Calculated properties

compound; system; method; remark; result
Co (0001), bare; "reaction [C5H7O2]* + CoCp(CO)2 → [C5H7O2]Co(C5H5)(CO)* + CO (CoCp(CO)2 = dicarbonyl(cyclopentadienyl)cobalt) at a full inhibitor layer of acetylacetone (enol) (bound by Hacac → C5H7O2* + ½ H2; 2.7 per nm²), less one molecule per cell,, 1.47 nm² cell"; rev-vdW-DF2//r2SCAN+rVV10; "not checked against measurements; from a constrained structure, not a true saddle"; "ΔE‡ relative to the separated reactants -0.91 eV; activation energy from the adsorbed state 1.20 eV"
a-HfO2 slab with 6.7 surface OH per nm²; "reaction [C2H4S2]H* + Hf(NMe2)4 → [C2H4S2]Hf(NMe2)3* + HNMe2 (Hf(NMe2)4 = tetrakis(dimethylamido)hafnium) at a full inhibitor layer of 1,2-ethanedithiol (bound by ethanedithiol + OH* → C2H5S2* + H2O; 3.3 per nm²), less one molecule per cell,, 1.19 nm² cell"; optB88-vdW//r2SCAN+rVV10; "not checked against measurements; one patch of a glass that a learned potential made"; "ΔE‡ relative to the separated reactants -1.00 eV; ΔE_rxn (separated reactants → adsorbed products) -1.68 eV; E(separated products) − E(separated reactants) -0.93 eV"
Ru (0001), bare; "reaction [C7H8N]* + Ru(tmm)(CO)3 → [C7H8N]Ru(tmm)(CO)2* + CO (Ru(tmm)(CO)3 = tricarbonyl(trimethylenemethane)ruthenium) at a full inhibitor layer of p-toluidine (bound by toluidine → C7H8N* + ½ H2; 1.9 per nm²), 1.57 nm² cell, gas at 10 Pa"; transition-state theory on rev-vdW-DF2//r2SCAN+rVV10; "not checked against measurements; an unconfirmed saddle; with estimated vibrations"; common logarithm of the forward reaction rate coefficient (per second, from the adsorbed state) at 250 °C -1.6
β-phase Si3N4 (0001) facet with areal densities [Cl] = 6.0 nm⁻² and [NH] = 6.0 nm⁻²; tricarbonyl(trimethylenemethane)ruthenium adsorbed, 1.50 nm² cell; HSE06-D3(BJ)//r2SCAN+rVV10; not checked against measurements; non-dissociative adsorption energy (negative if bound) -0.43 eV